perovskite SrIrO3 (space group Pnma) by DFT-PBE → total magnetic moment per atom 0.05 μ_B/atom
LuPtSi (space group P-62m) by DFT-r2SCAN → total magnetic moment per atom 0.00 μ_B/atom
LiThON (space group R-3m) by DFT-r2SCAN → total magnetic moment per atom 0.00 μ_B/atom
MnRu2V (space group Fm-3m) by DFT-r2SCAN → total magnetic moment per atom 1.01 μ_B/atom
LiTlSe (space group P63/mmc) by r²SCAN+rVV10 → total magnetic moment per atom 0.00 μ_B/atom
vanadium monoxide (space group P63/mmc) by DFT-r2SCAN → total magnetic moment per atom 1.00 μ_B/atom
InK2LiSb2 (space group Ibam) by r²SCAN+rVV10 → total magnetic moment per atom 0.00 μ_B/atom
HgSnSr (space group P63mc) by DFT-PBEsol → total magnetic moment per atom 0.00 μ_B/atom
CdNa2S2 (space group P2/m) by r²SCAN+rVV10 → total magnetic moment per atom 0.00 μ_B/atom
Be3Co2Hf (space group P6/mmm) by DFT-PBE → total magnetic moment per atom 0.00 μ_B/atom
cubic magnesium silicide by DFT-r2SCAN → total magnetic moment per atom 0.00 μ_B/atom
Ba3O9Sc4 (space group R-3m) by DFT-r2SCAN → total magnetic moment per atom 0.00 μ_B/atom